## yttrium tritelluride (YTe$_{3}$) (I4$_{1}$/amd)
r2SCAN+rVV10 results
volume: 30.0 Å³/atom

## CuBS2 (I-42d), temperature: 300
Boltzmann equation in PET-MAD, on a structure that the potential relaxed and DFT didn't results
mean lattice thermal conductivity at 300 K by the Boltzmann equation in a learned potential: 10.38 W/(m K)
lattice thermal conductivity in its best direction at 300 K by the Boltzmann equation in a learned potential: 11.58 W/(m K)
lattice thermal conductivity in its worst direction at 300 K by the Boltzmann equation in a learned potential: 9.79 W/(m K)
ratio of the best direction's lattice thermal conductivity to the worst's at 300 K by the Boltzmann equation in a learned potential: 1.18
mean lattice thermal conductivity with one isotope of each element at 300 K by the Boltzmann equation in a learned potential: 10.54 W/(m K)
mean width of the phonons, as a share of their frequency, at 300 K by the Boltzmann equation in a learned potential: 1.61 %

## Th3As4 (I-43d), carriers: electrons
full matrix elements in PBEsol, on HSE06's bands results
electron mobility from full matrix elements: 540 cm²/(V s)

## TiCu4Si (Cmcm)
r2SCAN meta-GGA results
net moment: 0.00 μB/atom

## Ge1 Li1 N4 Ta1 Zn1 (I$\bar{4}$)
r2SCAN meta-GGA results
shear modulus: 68 GPa
Young's modulus: 175 GPa

## silicon arsenide (SiAs) (C2/m), treated as non-magnetic
r2SCAN+rVV10 results
bulk modulus: 33 GPa

## Fe1 O3 V1 (Pna2$_{1}$)
r2SCAN+U results
energy of formation: -2.03 eV/atom

## Ge3 Se1 Te2 (P$\bar{3}$m1)
r2SCAN+rVV10 results
density: 6.21 g/cm³
energy above competing phases: 64 meV/atom
cohesive energy: 3.38 eV/atom

## LiNi2Si (Fm-3m)
r2SCAN meta-GGA results
phonon-limited resistivity at 300 K: 6.4 μΩ cm

## As2 Br2 Mg1 (R$\bar{3}$m), (01$\bar{1}$8) slab
r2SCAN+rVV10 results
surface energy: 0.49 J/m2

## Al2 As4 Mg1 Si1 (I$\bar{4}$2m)
r2SCAN, harmonic results
lowest optical phonon at Γ (negative if imaginary) by r2SCAN: 94 cm⁻¹
highest phonon at Γ without the LO shift by r2SCAN: 396 cm⁻¹
lowest phonon among the waves that double the cell (negative if imaginary) by r2SCAN: 73 cm⁻¹
most imaginary phonon (negative, or 0 if there is none) by r2SCAN: 0 cm⁻¹
top of the phonon spectrum by r2SCAN: 415 cm⁻¹
mean phonon frequency by r2SCAN: 235 cm⁻¹

## Al2 As4 Be1 Si1 (I$\bar{4}$2m)
r2SCAN meta-GGA results
calculated least direct gap: 1.51 eV

## Cu2 S4 Si1 Sn1 (P3$_{1}$21), gap: HSE06, wavelength: 589, thickness: 500
r2SCAN meta-GGA results
calculated Kane energy of the transition across the least direct gap: 0.03 eV

## Au2 Ba1 Si1 Te4 (I222), temperature: 300
r2SCAN+rVV10 results
lattice thermal conductivity in its best direction at 300 K by the Boltzmann equation in r2SCAN: 0.73 W/(m K)
mean lattice thermal conductivity with one isotope of each element at 300 K by the Boltzmann equation in r2SCAN: 0.53 W/(m K)
share of the heat-carrying phonons' scattering that is by four-phonon collisions at 300 K by the Boltzmann equation in r2SCAN: 26.3 %
free path beyond which half of the heat is carried at 300 K by the Boltzmann equation in r2SCAN: 4.7 nm
lattice thermal conductivity along a at 300 K by the Boltzmann equation in r2SCAN: 0.73 W/(m K)
lattice thermal conductivity along b at 300 K by the Boltzmann equation in r2SCAN: 0.30 W/(m K)

## Ag1 Mn4 O8 (P2/m)
r2SCAN meta-GGA results
volume: 10.5 Å³/atom

## Li1 N2 W1 (P6$_{3}$/mmc)
r2SCAN+rVV10 results
net moment: 0.12 μB/atom

## F1 Sb1 Se2 Sn1 (P2$_{1}$/m)
HSE06+D3 results
net moment: 0.00 μB/atom

## AgO (P42/mmc)
r2SCAN meta-GGA results
net moment: 0.00 μB/atom

## Pb1 Se2 Sn2 Te1 (Pnma)
HSE06 hybrid DFT results
calculated band gap: 0.86 eV

## ordered Mg$_{0.5}$Zn$_{0.5}$S (P$\bar{4}$m2)
r2SCAN+rVV10 results
density: 3.06 g/cm³
energy above competing phases: 46 meV/atom
cohesive energy: 3.70 eV/atom

## Ca4 Sn1 Te5 (R$\bar{3}$m)
HSE06 hybrid DFT results
calculated band gap: 1.85 eV

## Lu2Ta3N4 (P63/mmc)
r2SCAN meta-GGA results
density: 13.92 g/cm³
energy above competing phases: 205 meV/atom
cohesive energy: 7.11 eV/atom
states at Fermi level: 0.20 per eV per atom

## Br1 O4 Y3 (Cmcm), temperature: 300, mass of: Br, mass: 300.0
Boltzmann equation in r2SCAN, with Br's mass set to 300 results
share of the lattice thermal conductivity that is tunnelling between modes at 300 K by the Boltzmann equation in r2SCAN, with one element's mass changed: 6.99 %
share of the heat-carrying phonons' scattering that is by four-phonon collisions at 300 K by the Boltzmann equation in r2SCAN, with one element's mass changed: 5.3 %
free path beyond which half of the heat is carried at 300 K by the Boltzmann equation in r2SCAN, with one element's mass changed: 42.4 nm
lattice thermal conductivity along a at 300 K by the Boltzmann equation in r2SCAN, with one element's mass changed: 5.23 W/(m K)
lattice thermal conductivity along b at 300 K by the Boltzmann equation in r2SCAN, with one element's mass changed: 3.76 W/(m K)
lattice thermal conductivity along c at 300 K by the Boltzmann equation in r2SCAN, with one element's mass changed: 3.79 W/(m K)

## HfWRe2N6 (Amm2), temperature: 300
Boltzmann equation in the hybrid HSE06 results
mean width of the phonons, as a share of their frequency, at 300 K by the Boltzmann equation in HSE06: 0.31 %
share of the lattice thermal conductivity that is tunnelling between modes at 300 K by the Boltzmann equation in HSE06: 0.44 %